When a surface Hf atom (bonded to 4 F and 4 O; 2.2 Å below the adsorbate-free surface's top heavy atom; one of 2 alike) beside intact adsorbed acetone on fluorinated monoclinic HfO2(-111), with 18.3 F per nm² (coverage 0.76 per nm²) is calculated with r²SCAN ΔSCF on r²SCAN+rVV10 geometries (remark: its lab check passed, but had no case like this; the surface is metastable, as it has a lower form; a bond of the surface opens; less sure for a transition metal in a compound), the XPS chemical shift of Hf 4f7/2 from the substrate component is 0.92 eV, the initial-state term of ΔEB(Hf 4f7/2) relative to the substrate line is 0.60 eV and the core-hole screening contribution to the Hf 4f7/2 BE shift relative to the substrate signal is 0.32 eV.
When the band of the bend of OH bonded to Si (mixed with the Si-O stretch of OH bonded to Si; motion of the slab's own bonds; the lower in wavenumber of 2 such; one mode per cell) at the reacting site before the step O-SiMe3* + HfCl4 → O-HfCl3* + SiMe3Cl (earlier: SiMe3(NMe2) binds at O-H and loses NMe2 as HNMe2) on SiO2(101) (α-cristobalite, 4.9 single silanols/nm²) (slab model with a cell area of 1.6 nm²) is calculated with DFT-PBEsol (remark: not checked against measurements), the IR band intensity per simulation cell (electric field along the surface normal) is 6.7 km/mol.
When N_O in theta-alumina (O site with 3 Al ligands, mean bond length 1.79 Å, net spin moment 1 μB when the charge is 0 and 0 μB when it is -1, metastable geometry at charge -1) is calculated with HISS + one-dimensional multiphonon theory with HSE06 coupling (remark: depends on where the coupling is taken; such values missed their lab check badly, and real capture can be far faster), the σn (direct multiphonon, 300 K, q = 0) is 1.5e-23 cm².